At the rev-vdW-DF2 level, PH3 on Ir(111) precovered with 0.25 ML O in fcc sites, (2×2) cell (adsorbed without dissociation, 0.98/nm²) (remark: at best metastable, as a reacted form is lower in r2SCAN+rVV10) shows a shortest P-Ir bond length between adsorbate and surface of 2.26 Å.